Calculated properties

Task: estimate the RPBE//rev-vdW-DF2 result for the reaction HCOOH* → HCOO* + H* on Mo(110) precovered with 4.5 N(CH3)2 per nm² (1.12 nm² cell) (remark: the barrier may be too high, as the path starts above the reactants' lowest state; the layer rearranges into a higher form than its reference, and a lower one may exist; any barrier to entering the layer is left out).
Answer: E<sub>TS</sub> relative to the gas-phase reactant 0.60 eV

Q: What does RPBE//rev-vdW-DF2 give for the reaction Rh(EtCp)(cod)* → Rh(cyclo[CCH2CH2CHCHCH2CH2CH])(EtCp)* + H* on Rh(211) precovered with 11.2 H per nm² (1.78 nm² cell, cod: 1,5-cyclooctadiene) (remark: the barrier may be too high, as the path starts above the reactants' lowest state)?
A: The E<sub>TS</sub> relative to the gas-phase reactant is 2.33 eV and the ΔE<sub>a</sub>,app (covered − clean), with gas-phase reference states is 1.42 eV.

Q: What does optB88-vdW//rev-vdW-DF2 give for the surface reaction CH<sub>3</sub>CH<sub>2</sub>I_ads → CH<sub>2</sub>CH<sub>2</sub>I_ads + H_ads on Ir(111) with 11.6 × 10¹⁴ cm⁻² of preadsorbed F (periodic surface cell of 1.03 square nanometres) (remark: the same calculation in rev-vdW-DF2 missed its lab check on clean surfaces' barriers; any barrier to entering the layer is left out)?
A: The E<sub>TS</sub> relative to the gas-phase reactant is -1.39 eV.

Task: estimate the rev-vdW-DF2 result for the decomposition of MoOCl<sub>4</sub>* to MoOCl<sub>3</sub>* + Cl* over silicon-terminated Mo<sub>3</sub>Si(110) with preadsorbed molybdenum (17.7 atoms/nm²) (periodic surface cell of 1.35 square nanometres) (remark: this method missed its lab check on clean surfaces' barriers).
Answer: E<sub>TS</sub> relative to the gas-phase reactant -7.63 eV and ΔE<sub>a</sub>,app (covered − clean), with gas-phase reference states -4.22 eV

Q: What does rev-vdW-DF2 give for the dissociation of adsorbed CH<sub>3</sub>OH into adsorbed CH<sub>3</sub>O and H on CH<sub>3</sub>-precovered Ru(0001) (5.9 CH<sub>3</sub> per nm²) (periodic surface cell of 1.02 square nanometres) (remark: this method missed its lab check on clean surfaces' barriers; any barrier to entering the layer is left out)?
A: The E<sub>TS</sub> relative to the gas-phase reactant is 0.08 eV.

Task: estimate the RPBE//rev-vdW-DF2 result for the reaction SiH3N(CH3)2* → SiH2N(CH3)2* + H* on Si-terminated tetragonal MoSi2(112) precovered with 5.6 I per nm² (1.24 nm² cell) (remark: the surface itself rearranges; the layer rearranges into a higher form than its reference, and a lower one may exist; the search may have missed a lower arrangement of the layer; any barrier to entering the layer is left out).
Answer: E<sub>TS</sub> relative to the gas-phase reactant 2.29 eV

Q: What does RPBE//rev-vdW-DF2 give for the reaction Zn(C2H5)(acac)* → Zn(C2H5)* + acac* on Pt(111) (acac: acetylacetonate)?
A: The E<sub>TS</sub> relative to the gas-phase reactant is 0.14 eV.

Q: What does optB88-vdW//rev-vdW-DF2 give for SiH<sub>3</sub>N(CH<sub>3</sub>)<sub>2</sub>* → N(CH<sub>3</sub>)<sub>2</sub>* + SiH<sub>3</sub>* on CO-precovered (3.4 nm⁻²) Co/Si-terminated CoSi(100) (periodic surface cell of 1.17 square nanometres) (remark: the same calculation in rev-vdW-DF2 missed its lab check on clean surfaces' barriers; only an estimate, as no saddle converged)?
A: The E<sub>TS</sub> relative to the gas-phase reactant is -0.93 eV.